{"formula": "neutral H atom interacting with a neutral Ni atom in vacuum", "case": "lowest-lying state found, measured from the free-atom dissociation limit", "xc": "scalar-relativistic r2SCAN", "remark": "not checked against measurements", "E_int at R = 0.6 Å [eV]": 30.16, "E_int at R = 0.7 Å [eV]": 16.03, "E_int at R = 0.8 Å [eV]": 8.014, "E_int at R = 0.9 Å [eV]": 3.249, "E_int at R = 1 Å [eV]": 0.383, "E_int at R = 1.1 Å [eV]": -1.312}
{"formula": "pre-reaction complex of the gas-phase oxidative addition RhCl(PF3) + HI → RhHClI(PF3)", "case": "2S+1 = 3", "xc": "r2SCAN-D4//ωB97X-D3(BJ)", "remark": "not checked against measurements", "ΔH(298 K) relative to separated reactants [kJ/mol]": -60.0}
{"formula": "W cluster with 6 atoms on Ag(111)", "case": "unreacted adsorbed state", "xc": "r2SCAN+rVV10", "remark": "this method missed its lab check; rests on an intact structure that is metastable against reacting with the surface", "energy of the heaped or upright form less the flat-lying form [eV]": -1.06}
{"formula": "non-crystalline HfO2 with 6.7 surface OH groups per square nanometer", "case": "inhibitor layer of hexafluoroacetylacetone (enol) (bound by Hhfac + OH* → C5HO2F6* + H2O), 1.19 nm² periodic slab model", "xc": "ωB97M-V//r2SCAN+rVV10", "remark": "r2SCAN+rVV10 missed its lab check on layers' densities and losses; one patch of a glass that a learned potential made", "θ_sat, until sites run out or further molecules gain over 0.6 eV less than the first [molecules per nm²]": 2.5}
{"formula": "amorphous In-Ga-Zn oxide (In:Ga:Zn = 2:1:3)", "case": "In atom (bonded to 6 O; 3.65 Å from the defect) at interstitial H (charge -1; as H on metal; nearest metals Ga at 1.6 Å, Ga at 2.0 Å, Zn at 2.6 Å, Zn at 3.1 Å and In at 3.3 Å)", "xc": "LAK on r2SCAN geometries", "remark": "such values missed their lab check, which had only other elements; a learned potential made the glass; usually not the lowest form at this charge", "C_Q(¹¹⁵In) [MHz]": -127}
{"formula": "reaction MoHCp2* → MoCp2* + H* on Si-terminated tetragonal MoSi2(112)", "xc": "r2SCAN+rVV10//rev-vdW-DF2", "remark": "this method puts whole depositions too far uphill", "energy change of the surface reaction, each species adsorbed on its own [eV]": -0.46}
{"formula": "bond scission of adsorbed SiH2Cl that gives SiH2* and Cl* on molybdenum (110)", "xc": "harmonic transition-state theory on RPBE//rev-vdW-DF2", "remark": "the saddle is mainly another motion than the bond's breaking", "log10(k1/s⁻¹), forward step, T = 200 °C": 6.7, "log10(k1/s⁻¹), forward step, T = 300 °C": 7.7, "log10(k1/s⁻¹), forward step, T = 400 °C": 8.4, "log10 of the reverse reaction rate per site in s⁻¹ at unit coverages and 300 °C": 2.0}
{"formula": "w-aluminum nitride", "case": "Sb(Al), defects of charge +2 at 1×10²⁰ cm⁻³, no scattering by free electrons or holes, mean over crystal directions", "xc": "PBEsol (partly with r2SCAN force constants) + T-matrix and Boltzmann transport", "remark": "the same calculation in r2SCAN missed its lab check on dopants that give free carriers", "lattice thermal conductivity at 300 K with defect scattering from the mass difference only [W/(m K)]": 128}
{"formula": "hydroxylated wurtzite ZnO(0001) surface with a bridging OH density of 5.6 nm⁻²", "case": "reaction O-H* + Zr(NMe2)4 → O-Zr(NMe2)3* + HNMe2 (first ligand exchange), 1.08 nm² simulation cell", "xc": "RPBE//r2SCAN+rVV10", "remark": "r2SCAN+rVV10 missed its lab check on barriers; other bonds change too; the polar slab has an unscreened field", "barrier height with respect to the start of the path [eV]": 0.22, "apparent activation energy (TS relative to the separated reactants) [eV]": -0.01, "backward barrier from the adsorbed products [eV]": 0.78, "energetic span of the reaction path, desorption included (largest rise from any state to a later one) [eV]": 0.22}
{"formula": "Hf(N(CH3)2)2(NH2) adsorbed on Hf/N-terminated HfN(100)", "xc": "rev-vdW-DF2", "remark": "this method missed its lab check; the program warned about an electronic state", "reaction energy to form it from solid hafnium and gaseous CH4, NH3 and H2 [eV]": -0.15}
{"formula": "reaction NiCp2(g) + SiH3CH3(g) → NiSi(s) + 11/5 CpH(g) + 7/5 H2(g)", "xc": "ωB97M(2) with measured sublimation enthalpies and rev-vdW-DF2's formation energy of the solid", "remark": "the same calculation in ωB97M-V missed its lab check", "enthalpy change of the reaction at 298 K [eV]": -0.11}
{"formula": "gas-phase reaction HF + cyclo[CH2SiH2CH2SiH2] → CH3SiH2CH2SiH2F", "case": "second reactant: a molecular model of a carbosilane ring of two Si; surface modeled: a low-k organosilicate", "xc": "ωB97M-V//ωB97X-D3(BJ)", "remark": "not checked against measurements", "enthalpic barrier at 298 K from infinitely separated reactants along the singlet reaction path [kJ/mol]": 94.4}
{"formula": "the aqueous conversion of [Cu(C2HO4)(H2O)5]⁺ (octahedral, doublet, ligand bound by 1 carboxyl O, protonated at carboxyl O) to [Cu(C2HO4)(H2O)4]⁺ (square pyramidal, doublet, ligand bound by 1 carboxyl O, protonated at carboxyl O)", "case": "balanced by liquid water; ligand, in any protonation state: oxalate", "xc": "LC-ωPBE-D3(BJ)/SMD//B3LYP-D4 with no outer waters", "remark": "not checked against measurements", "standard Gibbs energy change at 25 °C [kJ/mol]": -4.0}
{"formula": "a 6-atom Co cluster on bare Si(100), with buckled dimers (p(2×2))", "case": "unreacted with the surface", "xc": "HSE06+D3(BJ)//r2SCAN+rVV10", "remark": "the same calculation in r2SCAN+rVV10 missed its lab check; an atom lies within the surface; a larger cell may hold a lower, longer shape; rests on an intact structure that is metastable against reacting with the surface; the program warned about an electronic state; its magnetic state differs between methods; the flat form isn't level", "energy of the heaped or upright form less the flat-lying form [eV]": -0.45}
{"formula": "gas-phase protolysis Ir(EtCp)(chd) + HCl → Ir(chd)Cl + EtCpH", "case": "EtCpH: 1-ethylcyclopentadiene, chd: 1,3-cyclohexadiene", "xc": "ωB97X-D3(BJ)", "entropy change from separated reactants to the transition state on the singlet potential energy surface at 298 K and 1 bar [J/(mol K)]": -144.8, "zero-point vibrational energy contribution to the enthalpy of activation from separated reactants along the singlet path [kJ/mol]": 6.6}
{"formula": "the gas-phase ion-pair formation e⁻ + [CuBr]2 → CuBr⁺ + CuBr⁻ + e⁻", "xc": "CCSD(T)//ωB97X-D3(BJ)", "remark": "not checked against measurements", "thermochemical threshold at 0 K [eV]": 10.63}
{"formula": "InGaZnO4 in the amorphous phase", "case": "In atom (bonded to 5 O at 2.00 to 2.38 Å), melt-quench model no. 3, without defects", "xc": "LAK on r2SCAN geometries", "remark": "such values missed their lab check, which had only other elements; a learned potential made the glass", "C_Q(¹¹⁵In) [MHz]": 221}
{"formula": "aqueous reaction CH3COOH + Ga(OH)2(OGa(OH)2(H2O))(H2O) → Ga(OH)2(OC(O)(CH3))(H2O) + Ga(OH)3(H2O)", "case": "pure water as a continuum only, non-dissociated solutes at 1 mol/L", "xc": "ωB97M-V/C-PCM//B3LYP-D4", "remark": "checked against only a few measurements", "free-energy change ΔG from reactants to products at 25 °C [kJ/mol]": 27.3}
{"formula": "4H-SiC", "sg": "P63mc", "case": "Pt on C's site, 4H polytype, quasi-cubic (k) C site, neutral", "xc": "HSE06", "remark": "from a small supercell, whose images affect the defect strongly", "Pt self-force constant along the softest principal axis [eV/Å²]": 20.1, "on-site IFC of Pt (intermediate axis) [eV/Å²]": 20.1, "on-site spring constant k_max of platinum in the direction of greatest stiffness [eV/Å²]": 27.0}
{"formula": "reaction AlI* → Al* + I* on Al-terminated γ-TiAl(110)", "xc": "harmonic transition-state theory on optB88-vdW//rev-vdW-DF2", "remark": "the same calculation in rev-vdW-DF2 missed its lab check on barriers", "log10(k1/s⁻¹), forward step, T = 200 °C": 4.4, "log10(k1/s⁻¹), forward step, T = 300 °C": 5.9, "log10(k1/s⁻¹), forward step, T = 400 °C": 6.9, "log10 of the reverse reaction rate per site in s⁻¹ at unit coverages and 300 °C": 12.0, "log₁₀ of the surface reaction probability per collision from the gas phase at 300 °C": 0.0}
{"formula": "amorphous Si3N4 with 4.3 NH2 and 4.3 NH per nm²", "case": "reaction N-H* + HfCp(NMe2)3 → N-Hf(C5H5)(NMe2)2* + HNMe2 (HfCp(NMe2)3 = (cyclopentadienyl)tris(dimethylamido)hafnium) at a full inhibitor layer of butanal (bound by butanal → C4H8O*; 0.9 per nm²), 1.16 nm² cell, gas at 10 Pa", "xc": "transition-state theory on ωB97M-V//r2SCAN+rVV10", "remark": "not checked against measurements; its edge-sharing tetrahedra may be unusually reactive; one patch of a glass that a learned potential made; the slab has a lower form; with estimated vibrations", "log10 of the site-normalized net reaction rate in s⁻¹ at 150 °C, with competing channels neglected": 1.1, "log10 of the site-normalized net reaction rate in s⁻¹ at 250 °C, with competing channels neglected": 0.3, "log10 of the site-normalized net reaction rate in s⁻¹ at 350 °C, with competing channels neglected": -0.4}
{"formula": "the reaction WO(C2H5)Cl3* → WOCl3* + C2H5* on W(110)", "xc": "harmonic transition-state theory on r2SCAN+rVV10//rev-vdW-DF2", "remark": "the same calculation in rev-vdW-DF2 missed its lab check on barriers; a lower path, on which other bonds change too, may exist; only an estimate, as no saddle converged", "log10(k1/s⁻¹), forward step, T = 200 °C": -0.8, "log10(k1/s⁻¹), forward step, T = 300 °C": 1.5, "log10(k1/s⁻¹), forward step, T = 400 °C": 3.1, "log10 of the reverse reaction rate per site in s⁻¹ at unit coverages and 300 °C": -7.0}
{"formula": "amorphous indium zinc oxide with an atomic In:Zn ratio of 1:2", "case": "O atom (bonded to 3 In and 1 Zn; 2.37 Å from the defect) at an O vacancy holding two H (charge 0; as two H on metals; the missing O was bonded to 4 In; nearest metals In at 2.3 Å, In at 2.6 Å, In at 2.6 Å, In at 2.8 Å and Zn at 3.0 Å)", "xc": "r²SCAN", "remark": "such values missed their lab check; a learned potential made the glass", "¹⁷O C_Q [MHz]": 2.92, "ηQ": 0.28}
{"formula": "amorphous Ga2O3", "case": "O atom (bonded to 3 Ga; 1.61 Å from the defect) at an O vacancy holding two H (charge +2; as one H on metal and a hydroxyl; the missing O was bonded to 3 Ga; nearest metals Ga at 1.8 Å, Ga at 1.9 Å, Ga at 2.2 Å, Ga at 2.8 Å and Ga at 2.9 Å)", "xc": "r²SCAN", "remark": "not checked against measurements; a learned potential made the glass; without the cell's charged background, about 0.2 eV higher per unit of positive charge; with the core hole its sign may differ", "initial-state O 1s core-level shift (CLS) from the mean O binding energy in the defect-free film [eV]": 0.08, "defect-induced initial-state shift in the O 1s binding energy of the same atom [eV]": 0.30}
{"formula": "interstitial Cl in amorphous Ga-Zn oxide (Ga:Zn = 5:1)", "case": "at a site where it rests at charge -1 as a chloride ion, with Cl bonded to Zn at 2.26 Å, Ga at 2.49 Å, Zn at 2.76 Å, Fermi level at the conduction band minimum, against ½Cl2", "xc": "DD-PBE0", "remark": "a learned potential made the glass; not checked against measurements; one site in one model", "charged-state formation energy (q = -1) [eV]": -1.77}
{"formula": "alpha-gallium nitride", "case": "N(i), q = +2, S = 1/2, approximately C1 symmetry", "xc": "r2SCAN on HSE06 geometries", "total spin population on the Ga atoms [electrons]": 0.09, "total spin population on the N atoms [electrons]": 0.91}
{"formula": "step from cyclo[CH2CH2CHCHCH2CHCHCH]* and O* (initial state) to cyclo[CH2CHCHCH2CHCHCHCH]* and OH* (final state) on the Cu(111) facet", "xc": "harmonic transition-state theory on rev-vdW-DF2", "remark": "this method missed its lab check on barriers", "log₁₀(k1/s⁻¹), forward step, per site with θ = 1 for each adsorbed reactant, T = 200 °C": 8.4, "log₁₀(k1/s⁻¹), forward step, per site with θ = 1 for each adsorbed reactant, T = 300 °C": 9.2, "log₁₀(k1/s⁻¹), forward step, per site with θ = 1 for each adsorbed reactant, T = 400 °C": 9.8, "log10 of the reverse reaction rate per site in s⁻¹ at unit coverages and 300 °C": 6.6}
{"formula": "Ru(0001) surface with a 1/4 ML p(2×2) oxygen adlayer in hcp hollow sites", "case": "C atom (bonded to 3 H and Si; one of 3 alike) of intact adsorbed SiMe3Cl, surface coverage 0.99 nm⁻²", "xc": "r2SCAN on r2SCAN+rVV10 geometries", "remark": "at best metastable, as a reacted form is lower; the hole is probably overscreened in this small cell", "Bader charge of C with the core hole (hole charge included) [e]": -1.44, "gain in QTAIM electron population of the adsorbate due to the core hole (exaggerates the charge transfer)": 0.27}
{"formula": "trivalent Si center back-bonded to two Si atoms and one O atom near the Si(001)/SiO2 interface", "case": "1.2 Å into the Si from interface 1, total charge 0, reaction: Si• + HCl → Si-Cl + H", "xc": "RPBE", "remark": "one path at one site in one model; the released atom ends up bonded, not free; an end point may not be fully relaxed; the path dips below its start; not checked against measurements", "energy of the reaction-path starting point relative to the neutral dangling bond and HCl at infinite separation [eV]": 1.10}
{"formula": "amorphous indium gallium oxide with an atomic In:Ga ratio of 3:1", "case": "O atom (bonded to 2 In and 1 Ga at 1.91 to 2.19 Å), melt-quench model no. 1, without defects", "xc": "LAK on r2SCAN geometries", "remark": "such values missed their lab check; a learned potential made the glass; the sign means little, as η is near 1", "¹⁷O C_Q [MHz]": -3.72}
{"formula": "polar dissociation of an isolated HCS molecule to CH⁺ and S⁻ by electron impact", "xc": "CCSD(T)//ωB97X-D3(BJ)", "remark": "not checked against measurements", "thermochemical threshold at 0 K [eV]": 14.49}
{"formula": "P42/nmc tetragonal ZrO2, Y on 6.25% of cation sites, compensating O vacancies on 1.56% of O sites", "case": "epitaxially strained to the (001) plane of the polar phase at +1% biaxial strain, in its own lowest-energy orientation, single Zr30Y2O63 SQS", "xc": "HSE06 on r2SCAN+rVV10 geometries", "remark": "not checked against measurements", "calculated E_gap (counting any defect levels) [eV]": 5.52}